DFT results

r²SCAN+rVV10 gives an I atom (bonded to Ti, and to 3 Ir of the surface) of intact adsorbed TiI4 on Ir(111) (clean surface) (coverage 0.98 per nm²) (remark: partly dissociated, with a bond stretched by over 18%; at best metastable, as a reacted form is lower) a bond distance R(I–Ti) of 2.98 Å, a shortest I(adsorbate)–Ir(surface) bond length of 2.76 Å, a largest I(adsorbate)–Ir(surface) bond distance of 3.07 Å and a Δz above the uppermost heavy atom of the adsorbate-free surface of 2.4 Å.